Computed values

trigonal TlMnSbI6 (P312, trigonal) was studied in DFT-PBEsol (remark: without LO-TO splitting), where its highest optical phonon frequency at Γ equals 157 cm^-1.